| formula | space group | case | experiment | theory | remark | result |
|---|---|---|---|---|---|---|
| La₄NiPdSn₈ | #8 | - | - | PBEsol | - | formation energy -0.76 eV per atom |
| Lu₆Se₅ | #12 | - | - | PBEsol | - | density of states within about 0.4 eV of the Fermi level 0.516 states/eV per atom; shear modulus (Hill average) 37.03 GPa; Young's modulus (Hill average) 96.80 GPa; Poisson's ratio (Hill average) 0.307; longitudinal speed of sound in a polycrystal 3.701 km/s; transverse speed of sound in a polycrystal 1.953 km/s |
| Rh₂₁CoPt₂ | #71 | - | - | r2SCAN | - | magnetic moment 0.18 μB per atom |
| trihafnium tetranitride | #62 | - | Hf3N4 (cubic Th3P4 type, I-43d): bulk modulus = 250 GPa (approximate, preliminary, pressure derivative fixed at 4) | r2SCAN | - | bulk modulus 219 GPa |
| MnN₂Se₂ | #164 | - | - | PBEsol | - | magnetic moment 0.58 μB per atom |
| CdZrCu₄ | #216 | - | - | PET-OMAD-S (machine-learned potential) | - | bulk modulus 129 GPa |
| MgIn₂SiO₆ | #148 | - | - | r2SCAN+rVV10 | - | formation energy -2.42 eV per atom |
| CaTiBr₅ | #15 | - | - | r2SCAN+D3(BJ) | doubtful | electron effective mass 2.47 electron masses |
| GaAl₅SbAs₅ | #25 | - | - | r2SCAN+rVV10 | - | electron effective mass 0.31 electron masses |
| ordered Ge₁.₅Si₀.₅C | #44 | - | - | PBEsol | - | formation energy 0.90 eV per atom |
| Zr₆Al₂PN | #12 | - | - | r2SCAN | - | density of states within about 0.2 eV of the Fermi level 0.548 states/eV per atom |
| ZnAl4Sb4S | R3m | - | - | PBEsol | - | lowest optical phonon at the zone centre (negative if imaginary) 36.85 cm⁻¹ |
| Ga₂Al₂N₃P | #160 | - | - | r2SCAN | - | lattice constant a 3.282 Å; lattice constant c 33.03 Å; density 4.307 g/cm³; mean distance to the nearest neighbour 1.979 Å; shortest distance from N to its first shell of neighbours 1.891 Å; longest distance from N to its first shell of neighbours 1.995 Å |
| C₆H₂B₂Cl₂O₄ | #2 | at 4 GPa | - | r2SCAN+D3(BJ)-ATM | - | electron effective mass 1.32 electron masses |
| ordered ZrW₀.₅Mo₀.₅ | #99 | - | - | MACE-MPA-0 (machine-learned potential) | - | formation energy 0.03 eV per atom |
| NaLaZr₂O₆ | #123 | - | - | MACE-MPA-0 (machine-learned potential) | - | bulk modulus 166 GPa |
| Ta2Pt2SiGe | Pm | - | - | MACE-MPA-0 (machine-learned potential) | - | shear modulus (Hill average) 49.81 GPa; Young's modulus (Hill average) 135.4 GPa; Poisson's ratio (Hill average) 0.359; longitudinal speed of sound in a polycrystal 3.948 km/s; transverse speed of sound in a polycrystal 1.851 km/s; elastic Debye temperature 245.0 K |
| BaP3 | P21/c | - | - | revTPSS | - | volume 24.9 Å³ per atom |
| Ti3Nb3Ge4 | Amm2 | -2% biaxial strain in the (001) plane | - | r2SCAN | - | volume 15.9 Å³ per atom |
| LaBiCu2O4 | P-3m1 | on the lattice of LaYCu2O4 | - | GAM | - | elastic constant C13 94.66 GPa; elastic constant C33 213.9 GPa; elastic constant C44 5.62 GPa; Poisson's ratio (Hill average) 0.421 |
| Y₂MnS₄ | #36 | spins alternating (001) planes | - | HSE06 | - | calculated smallest direct gap 1.788 eV; largest spin moment on one atom 4.461 μB |
| Nb5As | Cmmm | - | - | PET-OMat-S (machine-learned potential) | - | volume 17.7 Å³ per atom |
| La₃CuZrS₇ | #173 | +2.4% biaxial strain in the (10-10) plane, other dimensions held | - | HISS | - | calculated smallest direct gap 3.335 eV; hole mass (harmonic mean over directions) 1.303 m_e |
| Mg₃Pb₃Cu₄In₄ | #12 | C2/m order with 75% unlike pairs | - | PET-OMAD-S (machine-learned potential) | - | formation energy 0.06 eV per atom |